When Zn2SiO4 (willemite, R-3) at ambient pressure is measured, the refractive index is 1.691 (at 589 nm) and the size of the birefringence is 0.03 (at 589 nm). Calculations on Zn₂SiO₄ [I-42d, no. 122] (at 9 GPa) with r²SCAN yield a softest optical mode frequency at q = 0 (negative if unstable) of 83.25 cm⁻¹, a relative permittivity εr (electronic contribution, averaged over directions) of 3.213, a direction-averaged n(0) of 1.793 and a signed birefringence (nε − nω) of -0.020. With r²SCAN0+SOC, we obtain for NaLiCdO₂ [P3m1, no. 156] a calculated Eg (direct) of 3.436 eV. With r²SCAN, we obtain for Ta2CN [P3m1] an average DOS within approximately ±0.2 eV of the Fermi level of 0.534 states/eV per atom and an average vF of 3.647 10⁵ m/s. With SCAN, we obtain for Li₂TiF₆ [Fm-3m, no. 225] (remark: doubtful) an effective mass of electrons of 6.46 m_0. With optB86b-vdW, we obtain for SbO2At [Cmcm] (+2% biaxial strain in the (001) plane, other dimensions held) a calculated band gap Eg of 0.00 eV. Calculations on Sn₂Si₂CGe₃ [Amm2, no. 38] with r²SCAN yield a lattice parameter a of 3.856 Å, a lattice constant b of 7.932 Å, a lattice parameter c of 11.26 Å, a calculated density of 5.046 g/cc, a mean nearest-neighbour distance of 2.282 Å and a shortest Ge–neighbor distance in the first coordination shell of 2.343 Å. Calculations on GaB₂P₃ [P3m1, no. 156] (+0.8% biaxial strain in the (0001) plane) with PET-MAD-S 1.6 (machine-learned potential) yield an elastic strain energy of 1.612 meV atom⁻¹ and a ⟨σ∥⟩ (tension positive) of 2.205 GPa. With PET-MAD-S 1.6 (machine-learned potential), we obtain for ScRhAu₂ [P4/mmm, no. 123] (remark: without LO-TO splitting) a top zone-centre optical mode of 219 cm⁻¹.